Simulation summary

| Compound | System | Functional | Remark | gas-phase electronic component of the free-energy barrier at 25 °C [kJ mol⁻¹] | Continuum solvation term of the activation Gibbs energy ΔG‡ at 25 °C [kJ mol⁻¹] | ZPE correction to the activation free energy at 25 °C [kJ mol⁻¹] | Thermal enthalpy term in the activation free energy at 25 °C [kJ mol⁻¹] | Entropic component of the activation free energy (−TΔS, 25 °C) [kJ mol⁻¹] |
|---|---|---|---|---|---|---|---|---|
| the aqueous oxidation of the Ge-H bond of GeH(GeH3)2-H (a cluster model of germanium) by HO2⁻ | no further explicit waters, etchant at 1 mol/L, one-step oxidation | ωB97M-V/SMD//B3LYP-D4 | this method missed its lab check; B3LYP-D4 and ωB97M-V disagree, so the saddle may be misplaced; probably too high, as this functional overestimates saddles with a long O-O bond; with so few waters the separated reactants lie too high, so the etchant seems too reactive; ωB97M-V's barriers for Ge and SiGe are far above those from measured etch rates | -3.3 | 93.6 | -9.2 | 4.2 | 28.4 |
| the aqueous cleavage of the In-N bond of In(OH)2(H2O)-NHIn(OH)2(H2O) (a cluster model of InN) by H2O2 (keeping its O-O bond) | 3 further explicit waters, etchant at 1 mol/L, a path on which the metal first binds the new group | ωB97M-V/SMD//B3LYP-D4 | this method missed its lab check; the metal has fewer neighbors than in many solids, so may react far more easily than its film; the metal may hold too few waters; ωB97M-V's barriers on metals are below measured ones; forms with a further bridge, which can be much lower, were left out | 79.7 | -11.0 | -0.7 | -0.5 | 0.1 |
| wet-etch step in which aqueous F⁻ breaks the Ga-O bond of the Ga2O3 cluster model GaF2(H2O)-OGa(OH)2(H2O) | plus 3 explicit H2O, etchant conc. 1 M, route beginning with attachment of the incoming group to the metal | ωB97M-V/SMD//B3LYP-D4 | this method missed its lab check; the metal has fewer neighbors than in many solids, so may react far more easily than its film; the metal may hold too few waters; ωB97M-V's barriers on metals are below measured ones; forms with a further bridge, which can be much lower, were left out | 26.2 | 7.7 | -2.1 | -0.8 | 0.5 |
| Si-N bond breaking by H2O (aqueous, Si3N4 cluster model Si(NH2)3-NHSiF3) | neat H₂O, associative path, 3 added explicit H₂O | ωB97M-V/SMD//B3LYP-D4 | this method missed its lab check; probably overstates the barrier, as another protonated group would leave first; ωB97M-V's Si-N barriers are far below those from measured etch rates | 25.5 | 60.8 | -3.5 | -5.6 | 13.6 |
| aqueous cleavage of the Si-O bond of Si(OH)3-OCH3 (a cluster model of deposited SiO2) by HF2⁻ | 3 extra explicit H2O, [etchant] = 1 M, associative pathway | ωB97M-V/SMD//B3LYP-D4 | this method missed its lab check | -78.3 | 52.4 | 18.3 | -8.3 | 70.3 |
| aqueous cleavage of the Si-C bond of Si(OH)3-CH2Cl (a cluster model of a low-k film, as made or after a plasma) by OH⁻ | 3 extra explicit H2O, [etchant] = 1 M, associative pathway | ωB97M-V/SMD//B3LYP-D4 | this method missed its lab check | 57.0 | 34.0 | -1.7 | -1.6 | 4.5 |
| aqueous cleavage of the Si-O bond of Si(OH)2-O in the ring Si(OH)2O(SiH2O)3 (a cluster model of SiO2) by acid hydrolysis with H3O⁺ | 3 extra explicit H2O, [etchant] = 1 M, associative pathway | ωB97M-V/SMD//B3LYP-D4 | this method missed its lab check; probably too high, as the hydronium must stay beside the bond | -23.9 | 44.1 | 4.7 | -5.2 | 69.1 |
| the aqueous cleavage of the Sn-O bond of Sn(OH)3-OSn(OH)2CH3 (a cluster model of a tin-oxo resist) by acid hydrolysis with H3O⁺ | 3 further explicit waters, etchant at 1 mol/L, hydrolysis | ωB97M-V/SMD//B3LYP-D4 | this method missed its lab check; the metal has fewer neighbors than in many solids, so may react far more easily than its film; the metal may hold too few waters; ωB97M-V's barriers on metals are below measured ones; forms with a further bridge, which can be much lower, were left out | 19.4 | 43.1 | -1.8 | -0.8 | 0.2 |
| the aqueous cleavage of the Si-O bond of Si(OH)2(O⁻)-OSiH3 (a cluster model of SiO2 in an alkali) by acid hydrolysis with H3O⁺ | 3 further explicit waters, etchant at 1 mol/L, associative path | ωB97M-V/SMD//B3LYP-D4 | this method missed its lab check | 44.3 | 15.4 | 6.4 | -6.3 | 15.5 |
| aqueous oxidation of the Si-As bond of Si(OH)3-AsH2 (a cluster model of arsenic-doped silicon) by H2O2 | 3 additional explicit water molecules, 1 M etchant, stepwise oxidation | ωB97M-V/SMD//B3LYP-D4 | this method missed its lab check | -26.0 | 63.6 | 4.1 | -2.4 | 57.3 |
| the aqueous cleavage of the Si-O bond of Si(CH3)3-OSi(OH)3 (a cluster model of a silylated oxide or low-k film) by HO2⁻ (keeping its O-O bond) | 3 further explicit waters, etchant at 1 mol/L, associative path | ωB97M-V/SMD//B3LYP-D4 | this method missed its lab check | 59.6 | 9.3 | 0.6 | -1.6 | 5.8 |
| aqueous cleavage of the Si-P bond of SiH2(OH)-PH2 (a cluster model of phosphorus-doped silicon) by HF2⁻ | 3 extra explicit H2O, [etchant] = 1 M, associative pathway | ωB97M-V/SMD//B3LYP-D4 | this method missed its lab check; rough, as its top isn't a saddle | -16.7 | 15.8 | 2.9 | 0.8 | 46.9 |
| cleavage of the Ge-H bond in Ge(GeH3)(OH)2-H (Ge cluster model) by aqueous OH⁻ | 3 extra explicit H2O, [etchant] = 1 M, associative pathway | ωB97M-V/SMD//B3LYP-D4 | this method missed its lab check; ωB97M-V's barriers for Ge and SiGe are far above those from measured etch rates | -45.3 | 75.1 | 6.9 | -4.4 | 62.7 |
| aqueous reaction Si(OH)3-N(SiH3)2 + HF + H3O⁺ (Si–N cleavage, silicon nitride cluster model) | associative route in 1 M pre-associated etchant with 3 extra explicit solvent waters | ωB97M-V/SMD//B3LYP-D4 | this method missed its lab check; ωB97M-V's Si-N barriers are far below those from measured etch rates | -105.1 | 91.1 | 10.5 | -0.1 | 56.8 |
| aqueous-phase Si–F bond scission in SiH3-F by water (aided by HF) | 3 extra explicit H2O, [etchant] = 1 M, associative pathway | ωB97M-V/SMD//B3LYP-D4 | this method missed its lab check | 33.4 | -15.7 | -0.2 | -1.3 | 47.4 |
| the aqueous cleavage of the Si-O bond of Si(OCH3)2(CH2OC(O)(CH2CH2CH3))-OCH3 by OH⁻ | 3 further explicit waters, etchant at 1 mol/L, associative path | ωB97M-V/SMD//B3LYP-D4 | this method missed its lab check | -51.9 | 28.7 | 15.3 | -6.7 | 73.3 |